Formula  Symmetry  Functional  E_f [eV per atom]
KCuTiSeS2  P21/m, No. 11  r2SCAN meta-GGA  -1.3